Simulation summary

When the gas-phase dissociation Co(SiH3)(CO)3⁻ (rearranged) → Co(CO)3⁻ + SiH3 is calculated with ωB97M-V//ωB97X-D3(BJ) (remark: not checked against measurements; the double hybrid and the other functionals disagree), the reaction energy for dissociation at 0 K is 2.78 eV.

When the gas-phase dissociation Zr(OMe)3(OSiMe3)⁺ → Zr(OMe)3 + OSiMe3⁺ (rearranged) is calculated with ωB97M-V//ωB97X-D3(BJ) (remark: not checked against measurements), the reaction energy for dissociation at 0 K is 2.85 eV.

We ran ωB97M-V//ωB97X-D3(BJ) on the gas-phase dissociation CoFCl(tmeda)⁻ (in loosely held pieces) → CoF(tmeda)⁻ (as loosely held pieces) + Cl (tmeda: tetramethylethylenediamine) (remark: not checked against measurements) and found that its reaction energy for dissociation at 0 K is 5.10 eV.

We ran ωB97M-V//ωB97X-D3(BJ) on the gas-phase dissociation Cu(acac)(PMe3)⁺ → Cu(PMe3)⁺ + acac (acac: acetylacetonato) (remark: not checked against measurements; the double hybrid and the other functionals disagree) and found that its reaction energy for dissociation at 0 K is 2.76 eV.